Computed values

Q: What does r2SCAN+rVV10 give for neutral V_As in Hf6PdAs2 (P31m) (27-atom supercell, referenced to the pure elements)?
A: The defect formation energy is 5.0 eV.

Task: estimate the r2SCAN result for a neutral Sc vacancy in Sc2Te3 (Immm) (45-atom cell, Te-rich).
Answer: defect formation energy 1.7 eV

Task: estimate the PBEsol result for a neutral Pt vacancy (4-fold site) in Ca2RhPt3Si4 (P-4m2) (40-atom cell, from the pure elements).
Answer: defect formation energy 3.0 eV

Q: What does r2SCAN give for neutral V_Zn (site 2 of 4) in HfZr3Zn8 (P3m1) (36-atom supercell, referenced to the pure elements)?
A: The defect formation energy is 2.1 eV.